First-principles data

r²SCAN predicts that the CsCl-type RuAl(110) / 4 atomic planes of rock-salt TiN(001) / CsCl-type RuAl(110) junction (written from the bottom layer up, lattice-matched with 7:10:7 surface cells, strains up to 0.9%, close-packed rows misoriented by 9° at the lower interface and 9° at the upper) (remark: an idealized interface; a lower structure may exist) has a net charge per unit area of the bottom RuAl from Bader analysis of -1.2 e/nm², an electrons lost per unit area by the TiN (Bader analysis, negative if gained) of 2.8 e/nm² and a net Bader charge per unit area of the upper RuAl of -1.5 e/nm².